Computed values

TlK5F6 [C2/m, #12] | r2SCAN shifted to the HSE06 gap | photon energy hν at the 1 per micron onset of direct absorption 6.12 eV | theoretical blueshift of the absorption onset from the bandgap 0.04 eV | photon energy hν at the 10 per micron onset of direct absorption 6.27 eV | absorption coefficient at 589 nm from direct transitions 0.00 per μm | theoretical maximum power conversion efficiency of a 0.5 μm thick solar cell from direct absorption 0.0 %